First-principles data

Within PET-OMat-S (machine-learned potential), Nb3VB4 in Pc is found to have a G_Hill of 192.2 GPa, a Hill-averaged Young's modulus of 463.0 GPa, a highest Γ-point phonon frequency of the simulation cell of 631.8 cm⁻¹, a VB–NbB mixing energy (I41/amd endmembers as reference) of 46.65 meV atom⁻¹, a Poisson's ratio from the Hill-averaged bulk and shear moduli of 0.204 and a longitudinal wave velocity of the polycrystalline aggregate of 8.583 km s⁻¹. Within MACE-MPA-0 (machine-learned potential), Mg2Zn4S5Se in P1 is found to have a G_Hill of 25.96 GPa, a Hill-averaged Young's modulus of 68.40 GPa, a highest Γ-point phonon frequency of the simulation cell of 328.7 cm⁻¹, a Zn6S5Se–Mg6S5Se mixing energy (R3 endmembers as reference) of 3.221 meV atom⁻¹, a Poisson's ratio from the Hill-averaged bulk and shear moduli of 0.318 and a longitudinal wave velocity of the polycrystalline aggregate of 5.272 km s⁻¹. Within r2SCAN meta-GGA, Ga2AlInP3As in Cm is found to have a G_Hill of 46.55 GPa, a Hill-averaged Young's modulus of 116.8 GPa, a Ga2Al2P3As–Ga2In2P3As mixing energy (Cmm2 endmembers as reference) of 5.967 meV atom⁻¹, a Poisson's ratio from the Hill-averaged bulk and shear moduli of 0.255, an empirical-model Hv of 7.029 GPa and a longitudinal wave velocity of the polycrystalline aggregate of 5.802 km s⁻¹. CdHg5S3Se3 in Cm was studied in Stillinger-Weber (force field), where its G_Hill equals 23.30 GPa, its Hill-averaged Young's modulus equals 61.83 GPa, its highest Γ-point phonon frequency of the simulation cell equals 341.1 cm⁻¹, its Hg2SSe–Cd2SSe mixing energy (R3m endmembers as reference) equals -1.494 meV atom⁻¹, its Poisson's ratio from the Hill-averaged bulk and shear moduli equals 0.327 and its longitudinal wave velocity of the polycrystalline aggregate equals 3.459 km s⁻¹. Rh4Ni5 in I4/mmm was studied in SevenNet-0 (machine-learned potential), where its G_Hill equals 64.87 GPa, its Hill-averaged Young's modulus equals 179.5 GPa, its elastic stiffness constant C11 equals 390.4 GPa, its elastic stiffness constant C12 equals 153.2 GPa, its elastic stiffness constant C13 equals 232.5 GPa and its elastic stiffness constant C33 equals 292.8 GPa. Within PET-MAD-S 1.6 (machine-learned potential), Ti2Nb2Mo5 in Immm is found to have a G_Hill of 54.53 GPa, a Hill-averaged Young's modulus of 146.2 GPa, a highest Γ-point phonon frequency of the simulation cell of 251.5 cm⁻¹, a Nb4Mo5–Ti4Mo5 mixing energy (I4/mmm endmembers as reference) of -13.50 meV atom⁻¹, a Poisson's ratio from the Hill-averaged bulk and shear moduli of 0.340 and a longitudinal wave velocity of the polycrystalline aggregate of 5.126 km s⁻¹. Sr4O3 in P-43m was studied in DFT (PBEsol), where its G_Hill equals 13.98 GPa, its Hill-averaged Young's modulus equals 37.91 GPa, its elastic stiffness constant C11 equals 52.90 GPa, its elastic stiffness constant C12 equals 39.30 GPa, its elastic stiffness constant C44 equals 22.55 GPa and its Poisson's ratio from the Hill-averaged bulk and shear moduli equals 0.356. Ge3Si3N8 in Cc was studied in MACE-MPA-0 (machine-learned potential), where its G_Hill equals 100.8 GPa, its Hill-averaged Young's modulus equals 255.6 GPa, its Poisson's ratio from the Hill-averaged bulk and shear moduli equals 0.268, its empirical-model Hv equals 15.22 GPa, its longitudinal wave velocity of the polycrystalline aggregate equals 8.701 km s⁻¹ and its polycrystalline transverse sound velocity equals 4.901 km s⁻¹. BaPb2SrO4 in Cmmm was studied in DFT (PBEsol), where its G_Hill equals 43.95 GPa, its Hill-averaged Young's modulus equals 113.8 GPa, its highest Γ-point phonon frequency of the simulation cell equals 403.6 cm⁻¹, its Poisson's ratio from the Hill-averaged bulk and shear moduli equals 0.295, its longitudinal wave velocity of the polycrystalline aggregate equals 4.310 km s⁻¹ and its polycrystalline transverse sound velocity equals 2.324 km s⁻¹. YAgSnPbS4 in P2/m was studied in MACE-MPA-0 (machine-learned potential), where its G_Hill equals 20.83 GPa, its Hill-averaged Young's modulus equals 55.97 GPa, its highest Γ-point phonon frequency of the simulation cell equals 260.3 cm⁻¹, its Poisson's ratio from the Hill-averaged bulk and shear moduli equals 0.343, its longitudinal wave velocity of the polycrystalline aggregate equals 3.930 km s⁻¹ and its polycrystalline transverse sound velocity equals 1.921 km s⁻¹. ScMnRh2 in Fm-3m was studied in SevenNet-l3i5 (machine-learned potential), where its G_Hill equals 37.59 GPa, its Hill-averaged Young's modulus equals 103.9 GPa, its elastic stiffness constant C11 equals 172.5 GPa, its elastic stiffness constant C12 equals 134.6 GPa, its elastic stiffness constant C44 equals 59.29 GPa and its Poisson's ratio from the Hill-averaged bulk and shear moduli equals 0.382. Within SevenNet-l3i5 (machine-learned potential), Co3Ni5 in P2/m is found to have a G_Hill of 103.2 GPa, a Hill-averaged Young's modulus of 266.8 GPa, a Poisson's ratio from the Hill-averaged bulk and shear moduli of 0.293, a longitudinal wave velocity of the polycrystalline aggregate of 6.227 km s⁻¹, a polycrystalline transverse sound velocity of 3.371 km s⁻¹ and a θD^el of 507.5 K. Y3Fe4Ga4 in I-43m was studied in PET-OMat-S (machine-learned potential), where its G_Hill equals 36.10 GPa, its Hill-averaged Young's modulus equals 94.02 GPa, its elastic stiffness constant C11 equals 127.9 GPa, its elastic stiffness constant C12 equals 54.91 GPa, its elastic stiffness constant C44 equals 35.84 GPa and its Poisson's ratio from the Hill-averaged bulk and shear moduli equals 0.302. In2Al4P3Sb3 in P3m1 was studied in DFT (PBEsol), where its G_Hill equals 28.42 GPa, its Hill-averaged Young's modulus equals 73.37 GPa, its elastic stiffness constant C11 equals 98.68 GPa, its elastic stiffness constant C12 equals 40.07 GPa and its elastic stiffness constant C13 equals 32.61 GPa. Within HSE06 hybrid DFT, AuPO4 in I-4 is found to have a G_Hill of 48.92 GPa, a Hill-averaged Young's modulus of 116.6 GPa, an elastic stiffness constant C11 of 258.0 GPa, an elastic stiffness constant C12 of -64.10 GPa, an elastic stiffness constant C13 of 39.79 GPa and an elastic stiffness constant C33 of 66.19 GPa. YScSn in P4/nmm was studied in SevenNet-0 (machine-learned potential), where its G_Hill equals 15.71 GPa, its Hill-averaged Young's modulus equals 43.77 GPa, its elastic stiffness constant C11 equals 76.76 GPa, its elastic stiffness constant C12 equals 60.08 GPa, its elastic stiffness constant C13 equals 57.56 GPa and its elastic stiffness constant C33 equals 120.7 GPa. Within Stillinger-Weber (force field), Hg3STe2 in Imm2 is found to have a G_Hill of 15.93 GPa, a Hill-averaged Young's modulus of 43.07 GPa, a Poisson's ratio from the Hill-averaged bulk and shear moduli of 0.352, a longitudinal wave velocity of the polycrystalline aggregate of 2.940 km s⁻¹, a polycrystalline transverse sound velocity of 1.406 km s⁻¹ and a θD^el of 150.6 K. Within PET-OMat-S (machine-learned potential), Fe3CoNi4 in R3m is found to have a G_Hill of 58.02 GPa, a Hill-averaged Young's modulus of 120.1 GPa, an elastic stiffness constant C11 of 194.7 GPa, an elastic stiffness constant C12 of 23.58 GPa, an elastic stiffness constant C13 of -51.61 GPa and an elastic stiffness constant C33 of 170.1 GPa. Within DFT (PBEsol), Ba2NH in P-3m1 is found to have a G_Hill of 19.83 GPa, a Hill-averaged Young's modulus of 49.90 GPa, an elastic stiffness constant C11 of 71.43 GPa, an elastic stiffness constant C12 of 37.93 GPa, an elastic stiffness constant C13 of 8.48 GPa and an elastic stiffness constant C33 of 63.64 GPa. Within PET-OMat-S (machine-learned potential), Fe5As4 in Imm2 is found to have a G_Hill of 58.69 GPa, a Hill-averaged Young's modulus of 152.9 GPa, a highest Γ-point phonon frequency of the simulation cell of 295.9 cm⁻¹, a Poisson's ratio from the Hill-averaged bulk and shear moduli of 0.302, a longitudinal wave velocity of the polycrystalline aggregate of 5.188 km s⁻¹ and a polycrystalline transverse sound velocity of 2.761 km s⁻¹. Within HSE06 hybrid DFT, Ti4NiPt3Ge4 in P-43m is found to have a G_Hill of 76.66 GPa, a Hill-averaged Young's modulus of 200.0 GPa, a TiPtGe–TiNiGe mixing energy (F-43m endmembers as reference) of 16.02 meV atom⁻¹, a Poisson's ratio from the Hill-averaged bulk and shear moduli of 0.304, a longitudinal wave velocity of the polycrystalline aggregate of 5.411 km s⁻¹ and a polycrystalline transverse sound velocity of 2.869 km s⁻¹. Within MEAM (force field), V2Pt3 in I4/mmm is found to have a G_Hill of 147.3 GPa, a Hill-averaged Young's modulus of 372.8 GPa, an elastic stiffness constant C11 of 609.5 GPa, an elastic stiffness constant C12 of 91.18 GPa, an elastic stiffness constant C13 of 110.1 GPa and an elastic stiffness constant C33 of 541.4 GPa. Hf2GaN in R-3m was studied in PET-MAD-S 1.6 (machine-learned potential), where its G_Hill equals 96.19 GPa, its Hill-averaged Young's modulus equals 236.2 GPa, its elastic stiffness constant C11 equals 287.6 GPa, its elastic stiffness constant C12 equals 71.00 GPa, its elastic stiffness constant C13 equals 71.80 GPa and its elastic stiffness constant C33 equals 297.2 GPa. Within MACE-MPA-0 (machine-learned potential), ScCo2Ga3 in Cmcm is found to have a G_Hill of 45.46 GPa, a Hill-averaged Young's modulus of 120.0 GPa, a Poisson's ratio from the Hill-averaged bulk and shear moduli of 0.319, a longitudinal wave velocity of the polycrystalline aggregate of 4.960 km s⁻¹, a polycrystalline transverse sound velocity of 2.555 km s⁻¹ and a θD^el of 347.1 K.